Calculated properties

With r2SCAN meta-GGA, we obtain for SnCr₂K₂S₆ in C2/m a mean spins with what they induce (Cr) of 3 μB. Calculations on Pd₂YF₈ in C2/m with r2SCAN meta-GGA yield a mean spins with what they induce (Pd) of 0.45 μB. Calculations on In₅Co₂Y in Immm with r2SCAN meta-GGA yield a mean spins with what they induce (Co) of 1.15 μB. Calculations on BiAg₄F₁₀ in I4/m with r2SCAN meta-GGA yield a mean spins with what they induce (Ag) of 0.75 μB. With r2SCAN+rVV10, we obtain for OsCs₂Cl₅F in I4mm a mean spins with what they induce (Os) of 2 μB. With r2SCAN meta-GGA, we obtain for LTO CuLa₂O₄ a mean spins with what they induce (Cu) of 0.64 μB. Calculations on ScRh2Sn in Fm-3m with r2SCAN meta-GGA yield a mean spins with what they induce (Rh) of 0.36 μB. With r2SCAN meta-GGA, we obtain for SnMnNi₂O₆ in R3 a mean spins with what they induce (Mn) of 2.96 μB. Calculations on TiAl₂Cl₈ in C2/c with r2SCAN+U+rVV10 yield a mean spins with what they induce (Ti) of 2 μB. Calculations on RbMnNpO6 in P312 with r2SCAN+U yield a mean spins with what they induce (Mn) of 3 μB. With r2SCAN+U+rVV10, we obtain for CrMn₅O₁₂ in C2/m a mean spins with what they induce (Cr) of 2 μB. With r2SCAN meta-GGA, we obtain for Ta₂CrZn₂O₈ in P-1 a mean spins with what they induce (Cr) of 3.96 μB. Calculations on FeAuTe4 in C2/m with r2SCAN meta-GGA yield a mean spins with what they induce (Fe) of 2.65 μB. Calculations on FeSr₂O₃ in Immm with r2SCAN meta-GGA yield a mean spins with what they induce (Fe) of 3.9 μB. Calculations on NiUO4 in Imma with r2SCAN+U yield a mean spins with what they induce (Ni) of 2 μB. Calculations on PdZnAgF₆ in C2/c with r2SCAN meta-GGA (remark: Some of its fitted couplings may be false, so none of these values can be relied on) yield a mean spins with what they induce (Pd) of 1 μB. Calculations on CrSbS₃ in P2₁/m with r2SCAN+rVV10 yield a mean spins with what they induce (Cr) of 3 μB. Calculations on ReFeF₆ in C2/m with r2SCAN+U yield a mean spins with what they induce (Fe) of 4 μB and a mean spins with what they induce (Re) of 3 μB. With r2SCAN meta-GGA, we obtain for NbMnFeGe in F-43m (remark: With all its spins parallel, the crystal lies 34 meV per spin above this order in r2SCAN, which is far less than in the model. So its spins don't follow the model, and none of these values can be relied on) a mean spins with what they induce (Mn) of 1.87 μB and a mean spins with what they induce (Fe) of 1.63 μB. Calculations on NiTe₂O₅ in Pnma with r2SCAN+U yield a mean spins with what they induce (Ni) of 2 μB. Calculations on CrAgF₄ in Cmmm with r2SCAN+U yield a mean spins with what they induce (Cr) of 3 μB. With r2SCAN meta-GGA, we obtain for Fe₂K₂Rb₄O₅ in C2/m a mean spins with what they induce (Fe) of 3.91 μB. With r2SCAN meta-GGA, we obtain for PtNi₄W in F-43m a mean spins with what they induce (Ni) of 0.28 μB. With r2SCAN+U, we obtain for Co₂NiBaF₈ in P-1 a mean spins with what they induce (Ni) of 2 μB and a mean spins with what they induce (Co) of 3 μB. With r2SCAN meta-GGA, we obtain for brownmillerite-type GaFeCa₂O₅ a mean spins with what they induce (Fe) of 4.75 μB. Calculations on FeSc2NpO8 in Cmmm with r2SCAN+U yield a mean spins with what they induce (Fe) of 5 μB. Calculations on Al₄Rh₃Fe in P4/mmm with r2SCAN meta-GGA yield a mean spins with what they induce (Fe) of 1.21 μB. Calculations on SrAgS₂O₈ in P-1 with r2SCAN meta-GGA yield a mean spins with what they induce (Ag) of 1 μB. With r2SCAN+U, we obtain for CuCoS₂O₈ in P2₁/c a mean spins with what they induce (Cu) of 1 μB and a mean spins with what they induce (Co) of 3 μB. Calculations on Fr2NaGdI6 in Fm-3m with r2SCAN+rVV10 yield a mean spins with what they induce (Gd) of 7 μB. Calculations on IrLaSr₂O₆ in R-3 with r2SCAN meta-GGA yield a mean spins with what they induce (Ir) of 1.98 μB. Calculations on WInLiF₆ in C2/c with r2SCAN+U (remark: Some of its fitted couplings may be false, so none of these values can be relied on) yield a mean spins with what they induce (W) of 2 μB.